Simulation summary

compound; case; theory; remark; result
bare AlN(10-10); "surface N atom (bonded to 3 Al, and to Zr of the adsorbate; 0.2 Å above the adsorbate-free surface's top heavy atom) beside reacted ZrCp(NMe2)3 (split into C9H17N2Zr (on Al and N) and C2H6N (on Al)), coverage 0.59 per nm²"; HSE06 ΔSCF on r2SCAN+rVV10 geometries; "its lab check passed, but had no case like this; other products may be lower"; "N 1s binding energy (referenced to the vacuum level of the adsorbate-free surface, calibrated to one measured line) 401.07 eV; N 1s core-level shift with respect to the substrate line -0.05 eV"
F-terminated amorphous SiO2 (4.1 F nm⁻²); N atom (bonded to H and 2 C, and to Si of the surface) of intact adsorbed HNMe2, adsorbate coverage of 0.69 per nm²; r2SCAN ΔSCF on r2SCAN+rVV10 geometries; "its lab check passed, but had no case like this; one small patch, and a learned potential made the glass; the surface is metastable, as it has a lower form"; N 1s binding energy (referenced to the vacuum level of the adsorbate-free surface, calibrated to one measured line) 406.94 eV
β-Si3N4(0001) slab terminated by 6.0 OH and 6.0 NH per square nanometer of surface; "surface N atom (bonded to 2 H and 2 Si; donating an H bond to F, donating 2 H bonds to O; 1.3 Å below the adsorbate-free surface's top heavy atom) beside intact adsorbed MoF6, adsorbate coverage of 0.67 per nm²"; HSE06 ΔSCF on r2SCAN+rVV10 geometries; "its lab check passed, but had no case like this; the surface is metastable, as it has a lower form; a bond of the surface opens"; "N 1s binding energy (referenced to the vacuum level of the adsorbate-free surface, calibrated to one measured line) 405.81 eV; N 1s core-level shift with respect to the substrate line 2.90 eV"
hydroxylated (-111) face of monoclinic-phase HfO2 bearing 2.3 terminal and 2.3 bridging OH groups per square nanometer; "N atom (in C2CoNO3; bonded to O and Co) of the adsorbed product of the step Co(CO)3(NO) → Co(CO)2(NO)* + CO, adsorbate coverage of 0.76 per nm²"; HSE06 ΔSCF on r2SCAN+rVV10 geometries; "its lab check passed, but had no case like this; the product may have lower forms; less sure, as electrons probably drifted into a level that the hole pulls down"; N 1s binding energy (referenced to the vacuum level of the adsorbate-free surface, calibrated to one measured line) 406.80 eV